First-principles data

Calculations on TaCu2Al (P4/mmm) with r2SCAN (remark: doubtful) yield a density of states within about 0.2 eV of the Fermi level of 0.432 states/eV per atom and a mean Fermi velocity of 6.535 10⁵ m/s.

Calculations on CdSb2 (I4122) with SG4 yield a density of states within about 0.2 eV of the Fermi level of 0.124 states/eV per atom, a shear modulus (Hill average) of 12.54 GPa, a Young's modulus (Hill average) of 33.77 GPa, an elastic constant C11 of 37.93 GPa, an elastic constant C12 of 32.93 GPa and an elastic constant C13 of 33.31 GPa.

Calculations on Mg5PdAl (P4/mmm) with BLYP yield a density of states within about 0.2 eV of the Fermi level of 0.345 states/eV per atom.

Calculations on tetragonal FeSi2 (uniaxial ε_[001] = +2%, ε⊥ = 0) with vdW-DF3-opt1 yield a density of states within about 0.2 eV of the Fermi level of 0.418 states/eV per atom, a mean Fermi velocity of 2.437 10⁵ m/s, an energy relative to the unstrained cell of 6.846 meV/atom and a uniaxial stress, positive in tension of 8.745 GPa.